Calculated properties

Crystal  Space group  System  Theory  Remark  Net spin moment of the cell [μB]
K₄Ag₂SbBi  Amm2  neutral Sb monovacancy, 32-site supercell  HSE12  doubtful  1